Simulation summary

Formula & Symmetry & System & Method & Yellowness b* & Chroma C* & Share of sunlight that a flat surface absorbs [%] & Transmittance of daylight through a film 200 nm thick [%] & Width of the hyperbolic range of photon energy [eV] & Contrast of the reflectance between polarisations at 555 nm [points] \\
\hline
Al₄FeMnN₆ & R3m, rhombohedral & wavelength: 555, thickness: 200 & PBEsol & 10 & 10 & 57 & 0.00 & 0.03 & 24 \\